diamond cubic Si (space group Fd-3m), interstitial Mg, in its lowest form at each charge; DFT-HSE06 (remark: unreliable, as a carrier is only weakly bound); principal value of the isotropic elastic dipole tensor, P, for q = 0 (positive = expansive) 6.2 eV